r2SCAN+rVV10 gives C₂H₁₀CeCl₃O₃ [P1̄] a C 2p orbital occupancy per atom of 3.0, an occupied C 2p band center relative to the valence band maximum of -6.86 eV, an O 2p orbital occupancy per atom of 4.6, an occupied O 2p band center relative to the valence band maximum of -6.20 eV, a Cl 3p orbital occupancy per atom of 5.5 and an occupied Cl 3p band center relative to the valence band maximum of -3.63 eV.
r2SCAN+rVV10 gives Sr2Ag4GeSb3 [P-4m2] an Ag 4d orbital occupancy per atom of 9.8, a mean energy of the filled silver 4d states measured from the Fermi level of -5.04 eV, a Ge 4s orbital occupancy per atom of 1.8, a mean energy of the filled germanium 4s states measured from the Fermi level of -7.81 eV, a Ge 4p orbital occupancy per atom of 3.0 and a mean energy of the filled germanium 4p states measured from the Fermi level of -2.81 eV.
r2SCAN+rVV10 gives CsRbBe2As2 [Cm] a Cs 5p orbital occupancy per atom of 5.9, an occupied Cs 5p band center relative to the valence band maximum of -9.08 eV, a Rb 4p orbital occupancy per atom of 6.0, an occupied Rb 4p band center relative to the valence band maximum of -12.00 eV, an As 4s orbital occupancy per atom of 1.4 and an occupied As 4s band center relative to the valence band maximum of -9.86 eV.
r2SCAN+U gives Na2Mg2Fe2(SO4)3(SeO4)3 [R3] a Fe 3d orbital occupancy per atom of 5.6, an occupied Fe 3d band center relative to the valence band maximum of -5.93 eV, a Se 4p orbital occupancy per atom of 1.4, an occupied Se 4p band center relative to the valence band maximum of -5.60 eV, a S 3p orbital occupancy per atom of 1.2 and an occupied S 3p band center relative to the valence band maximum of -6.16 eV.
r2SCAN gives CaPtZn [Pnma] a Pt 5d orbital occupancy per atom of 9.5, a mean energy of the filled platinum 5d states measured from the Fermi level of -3.14 eV, a Zn 3d orbital occupancy per atom of 10 and a mean energy of the filled zinc 3d states measured from the Fermi level of -7.36 eV.
r2SCAN+rVV10 gives MgBi₂ [C2/m] a Bi 6s orbital occupancy per atom of 1.9, a mean energy of the filled bismuth 6s states measured from the Fermi level of -10.90 eV, a Bi 6p orbital occupancy per atom of 3.5 and a mean energy of the filled bismuth 6p states measured from the Fermi level of -2.63 eV.
r2SCAN+rVV10 gives Hg₂In₂ZrCl₆ [C2/m] a Hg 5d orbital occupancy per atom of 10, an occupied Hg 5d band center relative to the valence band maximum of -5.51 eV, an In 5s orbital occupancy per atom of 1.9, an occupied In 5s band center relative to the valence band maximum of -3.16 eV, an In 5p orbital occupancy per atom of 1.0 and a Zr 4d orbital occupancy per atom of 2.4.
r2SCAN+rVV10 predicts that Ba₂Zn₃Bi₄ [Cmce] has a Ba 5p orbital occupancy per atom of 6.0, a mean energy of the filled barium 5p states measured from the Fermi level of -13.66 eV, a Zn 3d orbital occupancy per atom of 10, a mean energy of the filled zinc 3d states measured from the Fermi level of -7.26 eV, a Bi 6s orbital occupancy per atom of 1.9 and a mean energy of the filled bismuth 6s states measured from the Fermi level of -10.65 eV.
r2SCAN gives Rb₂Cd(CO₃)₂ [R3̄m] a Rb 4p orbital occupancy per atom of 6.0, an occupied Rb 4p band center relative to the valence band maximum of -9.24 eV, a Cd 4d orbital occupancy per atom of 10, an occupied Cd 4d band center relative to the valence band maximum of -6.70 eV, a C 2p orbital occupancy per atom of 1.4 and an occupied C 2p band center relative to the valence band maximum of -5.93 eV.
r2SCAN predicts that RbAmW2O8 [C2/c] has a W 5d orbital occupancy per atom of 3.1, an occupied W 5d band center relative to the valence band maximum of -5.65 eV, an O 2p orbital occupancy per atom of 4.8 and an occupied O 2p band center relative to the valence band maximum of -3.95 eV.
r2SCAN+U predicts that NaSmCoWO₆ [P2₁] has a Sm 5d orbital occupancy per atom of 1.2, an occupied Sm 5d band center relative to the valence band maximum of -3.44 eV, a Co 3d orbital occupancy per atom of 7.1, an occupied Co 3d band center relative to the valence band maximum of -2.52 eV, a W 5d orbital occupancy per atom of 3.0 and an occupied W 5d band center relative to the valence band maximum of -4.95 eV.
r2SCAN gives Y3Ni8Pd [R3m] an Y 4d orbital occupancy per atom of 2.3, a mean energy of the filled yttrium 4d states measured from the Fermi level of -2.60 eV, a Ni 3d orbital occupancy per atom of 8.9, a mean energy of the filled nickel 3d states measured from the Fermi level of -1.79 eV, a Pd 4d orbital occupancy per atom of 9.4 and a mean energy of the filled palladium 4d states measured from the Fermi level of -2.74 eV.
r2SCAN predicts that CaNi₄SbAs₂ [P4/mmm] has a Ni 3d orbital occupancy per atom of 9.0, a mean energy of the filled nickel 3d states measured from the Fermi level of -1.97 eV, a Sb 5s orbital occupancy per atom of 1.6, a mean energy of the filled antimony 5s states measured from the Fermi level of -10.65 eV, a Sb 5p orbital occupancy per atom of 3.7 and a mean energy of the filled antimony 5p states measured from the Fermi level of -4.48 eV.
r2SCAN+rVV10 predicts that Cs2NiVS4 [C2/c] has a Cs 5p orbital occupancy per atom of 6.0, an occupied Cs 5p band center relative to the valence band maximum of -8.53 eV, a Ni 3d orbital occupancy per atom of 8.6, an occupied Ni 3d band center relative to the valence band maximum of -2.06 eV, a V 3d orbital occupancy per atom of 3.8 and an occupied V 3d band center relative to the valence band maximum of -2.91 eV.
r2SCAN predicts that Rb₂YAcO₄ [P2/m] has a Rb 4p orbital occupancy per atom of 5.9, an occupied Rb 4p band center relative to the valence band maximum of -10.56 eV, an Y 4d orbital occupancy per atom of 1.2, an occupied Y 4d band center relative to the valence band maximum of -1.83 eV, an Ac 6d orbital occupancy per atom of 1.2 and an occupied Ac 6d band center relative to the valence band maximum of -1.95 eV.
r2SCAN gives KBaCoH₆ [F4̄3m] a H 1s orbital occupancy per atom of 1.4 and an occupied H 1s band center relative to the valence band maximum of -2.34 eV.
r2SCAN predicts that thortveitite-type magnesium pyrophosphate has a P 3p orbital occupancy per atom of 1.1, an occupied P 3p band center relative to the valence band maximum of -5.45 eV, an O 2p orbital occupancy per atom of 5.2 and an occupied O 2p band center relative to the valence band maximum of -2.85 eV.
r2SCAN gives ZrNi₄ [C2/m] a Zr 4d orbital occupancy per atom of 3.1, a mean energy of the filled zirconium 4d states measured from the Fermi level of -2.77 eV, a Ni 3d orbital occupancy per atom of 8.8 and a mean energy of the filled nickel 3d states measured from the Fermi level of -2.07 eV.
r2SCAN gives LiLa₂Ge₄Si₂ [Cmmm] a Ge 4p orbital occupancy per atom of 2.6, a mean energy of the filled germanium 4p states measured from the Fermi level of -2.88 eV, a Si 3p orbital occupancy per atom of 2.8 and a mean energy of the filled silicon 3p states measured from the Fermi level of -2.54 eV.
r2SCAN gives NbNiIn [F4̄3m] a Nb 4d orbital occupancy per atom of 4.2, an occupied Nb 4d band center relative to the valence band maximum of -2.09 eV, a Ni 3d orbital occupancy per atom of 8.7, an occupied Ni 3d band center relative to the valence band maximum of -2.47 eV, an In 5s orbital occupancy per atom of 1.1 and an occupied In 5s band center relative to the valence band maximum of -6.21 eV.
r2SCAN gives CaLaNi2Al4 [Amm2] a La 5d orbital occupancy per atom of 2.3, a mean energy of the filled lanthanum 5d states measured from the Fermi level of -2.06 eV, a La 4f orbital occupancy per atom of 0.2, a mean energy of the filled lanthanum 4f states measured from the Fermi level of -1.53 eV, a Ni 3d orbital occupancy per atom of 8.9 and a mean energy of the filled nickel 3d states measured from the Fermi level of -2.08 eV.
r2SCAN predicts that ScPt12Sn3 [P4/mmm] has a Sc 3d orbital occupancy per atom of 1.8, a mean energy of the filled scandium 3d states measured from the Fermi level of -3.20 eV, a Pt 5d orbital occupancy per atom of 9.0, a mean energy of the filled platinum 5d states measured from the Fermi level of -3.43 eV, a Sn 5s orbital occupancy per atom of 1.4 and a mean energy of the filled tin 5s states measured from the Fermi level of -8.15 eV.
r2SCAN predicts that Mg₄In₂Ga [Cmcm] has a Ga 4p orbital occupancy per atom of 3.1 and a mean energy of the filled gallium 4p states measured from the Fermi level of -2.29 eV.
r2SCAN gives Sc6PdIn2 [P-62m] an In 5p orbital occupancy per atom of 2.8 and a mean energy of the filled indium 5p states measured from the Fermi level of -1.91 eV.